DFT results

Crystal, Symmetry, Method, Result
HfVMn₄, R3m, DFT-r2SCAN, distance between nearest manganese atoms 2.46 angstrom; dNN(Hf–Mn) 2.83 angstrom; dNN(V–Mn) 2.85 angstrom
YSc₂In₃Te₆, C2/m, r2SCAN+rVV10, dNN(Sc–Te) 2.95 angstrom; dNN(Y–Te) 3.05 angstrom; dNN(In–Te) 3.29 angstrom
PdCu5Si2, Immm, DFT-r2SCAN, dNN(Cu–Si) 2.39 angstrom; dNN(Pd–Si) 2.56 angstrom
Li₂Ca₃BiO₆, C2/m, DFT-r2SCAN, dNN(Bi–O) 2.27 angstrom; dNN(Li–O) 2.32 angstrom; dNN(Ca–O) 2.33 angstrom
ordered CuGa₀.₅Al₀.₅, Pmmn, DFT-r2SCAN, dNN(Cu–Ga) 2.56 angstrom; dNN(Cu–Al) 2.58 angstrom
Ca2IrPtZn, Imm2, DFT-r2SCAN, dNN(Ir–Zn) 2.53 angstrom; dNN(Pt–Zn) 2.62 angstrom; dNN(Ca–Ir) 3.00 angstrom
La₃Ag₂Au, Cmmm, DFT-r2SCAN, dNN(La–Au) 3.22 angstrom; dNN(La–Ag) 3.26 angstrom
ZrNiCu, Cmcm, DFT-r2SCAN, distance between nearest copper atoms 2.49 angstrom; dNN(Ni–Cu) 2.52 angstrom; dNN(Zr–Ni) 2.65 angstrom
Cs3Pb2SnCl9, P-3m1, r2SCAN+rVV10, dNN(Sn–Cl) 2.76 angstrom; dNN(Pb–Cl) 2.81 angstrom; dNN(Cs–Cl) 3.95 angstrom
BaAu2Te2S6, P-1, r2SCAN+rVV10, dNN(Au–S) 2.27 angstrom; dNN(Te–S) 2.34 angstrom; dNN(Ba–S) 3.14 angstrom
Cs₂AgZn(SCN)₅, Pmn2₁, DFT-r2SCAN, dNN(C–N) 1.17 angstrom; dNN(C–S) 1.61 angstrom; dNN(Zn–N) 1.94 angstrom; dNN(Ag–S) 2.57 angstrom; dNN(Cs–N) 3.06 angstrom
ordered CoSb₀.₅As₀.₅, Pmmn, DFT-r2SCAN, dNN(Co–As) 2.36 angstrom; dNN(Co–Sb) 2.58 angstrom
Pt3Ge, Imma, DFT-r2SCAN, dNN(Pt–Ge) 2.42 angstrom
ordered Ba₀.₇₅Sr₀.₂₅Mg, P4/mmm, DFT-r2SCAN, dNN(Sr–Mg) 3.64 angstrom; dNN(Ba–Mg) 3.78 angstrom
Mn₅Sn(PO₄)₆, P1, r2SCAN+U, dNN(P–O) 1.49 angstrom; dNN(Mn–O) 1.85 angstrom; dNN(Sn–O) 1.99 angstrom
TaNb₂Ge, I4̄, DFT-r2SCAN, dNN(Nb–Ge) 2.62 angstrom; distance between nearest niobium atoms 2.63 angstrom; dNN(Ta–Ge) 2.65 angstrom
CsK₂ScCl₆, R3, r2SCAN+rVV10, dNN(Sc–Cl) 2.50 angstrom; dNN(K–Cl) 3.02 angstrom; dNN(Cs–Cl) 3.29 angstrom
LaNi₃Ga₄, P4/mmm, DFT-r2SCAN, distance between nearest nickel atoms 2.41 angstrom; dNN(Ni–Ga) 2.44 angstrom; dNN(La–Ni) 3.12 angstrom
LaY₂Pd₂, P4/mbm, DFT-r2SCAN, distance between nearest palladium atoms 2.89 angstrom; dNN(Y–Pd) 3.05 angstrom; dNN(La–Pd) 3.09 angstrom
HfRhPdGa, F4̄3m, DFT-r2SCAN, dNN(Hf–Pd) 2.74 angstrom; dNN(Hf–Rh) 2.74 angstrom; dNN(Rh–Ga) 2.74 angstrom
Ba3MoO6, R-3, DFT-r2SCAN, dNN(Mo–O) 1.94 angstrom; dNN(Ba–O) 2.63 angstrom
ordered Ta₀.₂₅Nb₀.₇₅Mo₂, Immm, DFT-r2SCAN, distance between nearest molybdenum atoms 2.73 angstrom; dNN(Nb–Mo) 2.79 angstrom; dNN(Ta–Mo) 2.79 angstrom
RaPb₄Se₅, Immm, r2SCAN+rVV10, dNN(Pb–Se) 3.03 angstrom; dNN(Ra–Se) 3.15 angstrom
SrP₃N₆H, P2₁/c, DFT-r2SCAN, dNN(N–H) 1.03 angstrom; dNN(P–N) 1.60 angstrom; dNN(Sr–N) 2.58 angstrom
MgNi₂In₂, P3̄m1, DFT-r2SCAN, dNN(Ni–In) 2.56 angstrom; dNN(Mg–Ni) 2.62 angstrom
Na₃Th₂PaTe₆, C2/m, r2SCAN+rVV10, dNN(Na–Te) 3.13 angstrom; dNN(Pa–Te) 3.14 angstrom; dNN(Th–Te) 3.14 angstrom
CaPd₅Si₃, Pnma, DFT-r2SCAN, dNN(Pd–Si) 2.34 angstrom; dNN(Ca–Si) 3.04 angstrom
TiIrPdAl, F4̄3m, DFT-r2SCAN, dNN(Pd–Al) 2.67 angstrom; dNN(Ti–Ir) 2.67 angstrom
Sr₆Sn₅N₂, Pmmn, DFT-r2SCAN, dNN(Sn–N) 2.10 angstrom; dNN(Sr–N) 2.42 angstrom; distance between nearest tin atoms 2.85 angstrom; dNN(Sr–Sn) 3.22 angstrom
CsIn(SO₄)₂, P3̄, DFT-r2SCAN, dNN(S–O) 1.45 angstrom; dNN(In–O) 2.14 angstrom; dNN(Cs–O) 3.13 angstrom
Ca₈CuZn₂, Cm, DFT-r2SCAN, dNN(Ca–Zn) 3.02 angstrom; dNN(Ca–Cu) 3.04 angstrom
K2MgGeSe4, I-42m, r2SCAN+rVV10, dNN(Ge–Se) 2.38 angstrom; dNN(Mg–Se) 2.60 angstrom; distance between nearest potassium atoms 3.32 angstrom